Ho-doped tetragonal (P42/nmc) Hf0.5Zr0.5O2 with Ho on 18.8% of cation sites and compensating vacancies on 4.69% of O sites (zero stress, one Hf13Zr13Ho6O61 special quasirandom structure (SQS)) was studied in r²SCAN+rVV10 (remark: the tetragonal cell is distorted, and is tetragonal only on average; nearer to cubic than to tetragonal), where its cell volume divided by the number of cation sites equals 33.79 Å^3. polar orthorhombic (Pca21) HfO2 with Sn on 6.25% of the cation sites (clamped to the polar phase's (111) plane at +2% biaxial strain, in its own lowest orientation, one quasi-random Hf30Sn2O64 cell) was studied in r²SCAN+rVV10, where its cell volume divided by the number of cation sites equals 33.92 Å^3 and its average in-plane stress (positive = tensile, negative = compressive) equals 6.2 GPa. Within r²SCAN+rVV10, Mg and Si co-doped wurtzite Al0.67Sc0.33N (8.33% and 8.33% of cation sites, respectively) (cell relaxed to zero stress, single Al24Sc16Si4Mg4N48 SQS, lowest-energy polarization inversion path found with no imposed uniformity, 48 f.u.) is found to have a volume per cation at the transition state of 23.49 Å^3, a lattice parameter ratio c/a of the transition-state structure of 1.546 and a theoretical Eg (at the transition state) of 2.93 eV. Within r²SCAN+rVV10, polar orthorhombic (Pca21) Hf0.5Zr0.5O2 with Sr on 6.25% of the cation sites and compensating vacancies on 3.12% of the O sites (clamped to the polar phase's (001) plane at -2% biaxial strain, in its own lowest orientation, one quasi-random Hf15Zr15Sr2O62 cell) is found to have a cell volume divided by the number of cation sites of 33.86 Å^3 and an average in-plane stress (positive = tensile, negative = compressive) of -1.3 GPa. polar orthorhombic (Pca21) Hf0.5Zr0.5O2 with La on 3.12% of the cation sites, Gd on 3.12% of the cation sites and compensating vacancies on 1.56% of the O sites (stress-free, one quasi-random Hf15Zr15LaGdO63 cell, lowest unconstrained path found for polarization reversal in 32 formula units) was studied in r²SCAN+rVV10 (remark: 4f levels left out), where its volume per cation at the transition state equals 34.01 Å^3 and its theoretical Eg (at the transition state) equals 4.37 eV. o-ZrO2 (Pca2₁, polar) with 1.56% of O sites vacant and uncompensated (Zr32O63 supercell of a (111) film at 0% biaxial strain, uniform switching path where polar and spacer layers trade places in function) was studied in r²SCAN+rVV10, where its volume per cation at the transition state equals 33.91 Å^3 and its theoretical Eg (at the transition state) equals 1.60 eV. rock salt ZnO with Ca on 16.7% of the cation sites (stress-free, one quasi-random Zn40Ca8O48 cell) was studied in r²SCAN+rVV10, where its cell volume divided by the number of cation sites equals 20.51 Å^3. Within r²SCAN+rVV10, polar orthorhombic (Pca21) HfO2 with Y on 12.5% of the cation sites and compensating vacancies on 3.12% of the O sites, with the dopants filling adjacent cation planes in turn, normal to the polar phase's b axis (stress-free, Hf28Y4O62 cell) is found to have a cell volume divided by the number of cation sites of 33.73 Å^3 and an average polar anion displacement relative to the fluorite structure of 0.243 Å. cubic zinc-blende AlN with 12.5% of the cations substituted by Ga and 12.5% by Y (zero stress, one Al36Ga6Y6N48 special quasirandom structure (SQS)) was studied in r²SCAN+rVV10, where its cell volume divided by the number of cation sites equals 22.60 Å^3. Within r²SCAN+rVV10, polar orthorhombic ZrO2 (space group Pca2_1) with 3.12% of the cations replaced by Mg and 6.25% by Ta (cell relaxed to zero stress, single Zr29Ta2MgO64 SQS, lowest-energy polarization inversion path found with no imposed uniformity, 32 f.u.) is found to have a volume per cation at the transition state of 33.77 Å^3 and a theoretical Eg (at the transition state) of 4.36 eV. polar orthorhombic ZrO2 (space group Pca2_1) with 3.12% of the cations replaced by Ba and 3.12% by Mo (cell relaxed to zero stress, single Zr30BaMoO64 SQS, lowest-energy polarization inversion path found with no imposed uniformity, 32 f.u.) was studied in r²SCAN+rVV10, where its volume per cation at the transition state equals 34.70 Å^3 and its theoretical Eg (at the transition state) equals 2.57 eV. a zb-AlN supercell whose cation sublattice is 8.33% silicon and whose anion sublattice is 8.33% carbon (zero stress, one Al44Si4C4N44 special quasirandom structure (SQS)) was studied in r²SCAN+rVV10, where its cell volume divided by the number of cation sites equals 20.80 Å^3. layered hexagonal AlN co-doped with 8.33 cat% Ca and 8.33 cat% Ti, held flat (on a wurtzite-phase (0001) template at 0% epitaxial strain, single quasirandom Al40Ca4Ti4N48 supercell) was studied in r²SCAN+rVV10, where its cell volume divided by the number of cation sites equals 19.58 Å^3, its c/a equals 1.406 and its average in-plane stress (positive = tensile, negative = compressive) equals -29.8 GPa. the polar Pca2₁ phase of ZrO2 with 12.5 cat.% Sc and compensating vacancies on 3.12% of O sites (epitaxial constraint: polar phase (001), biaxial strain -2%, orientation of lowest energy for this phase, 1 SQS, Zr28Sc4O62) was studied in r²SCAN+rVV10, where its cell volume divided by the number of cation sites equals 33.53 Å^3 and its average in-plane stress (positive = tensile, negative = compressive) equals -2.9 GPa. hexagonal wurtzite Al0.75Sc0.25N with 4.17% anion-site P doping (stress-free, one Al36Sc12P2N46 SQS, homogeneous ferroelectric reversal along the path through the layered-hexagonal nonpolar reference) was studied in r²SCAN+rVV10, where its volume per cation at the transition state equals 21.95 Å^3, its lattice parameter ratio c/a of the transition-state structure equals 1.272 and its theoretical Eg (at the transition state) equals 1.73 eV. the non-polar Pbcn phase of HfO2 with 6.25% of the cations replaced by La and 6.25% by Nb (epitaxial constraint: polar phase (001), biaxial strain 0%, orientation of lowest energy for this phase, 1 SQS, Hf28La2Nb2O64) was studied in r²SCAN+rVV10, where its cell volume divided by the number of cation sites equals 37.22 Å^3 and its average in-plane stress (positive = tensile, negative = compressive) equals 5.1 GPa.